Simulation summary

crystal  case  functional  remark  ⁶⁷Zn C_Q [MHz]
amorphous InGaZnO4  Zn atom (bonded to 5 O; 3.63 Å from the defect) at interstitial H (charge +1; as a hydroxyl; nearest metals Zn at 2.4 Å, Zn at 2.5 Å, Zn at 2.6 Å, In at 2.7 Å and Zn at 2.9 Å)  HSE06 on r2SCAN geometries  such values missed their lab check; a learned potential made the glass; includes a lasting rearrangement of the glass  -10.1